DFT results

Crystal & Case & Theory & Remark & Energy relative to 0.937 rock-salt CaO + 0.063 wurtzite ZnO [meV per formula unit] \\
\hline
cell of 16 CaO formula units in the NaCl structure with 1 Zn substituting for Ca & stress-free & r2SCAN+rVV10 & not checked against measurements & 43.9 \\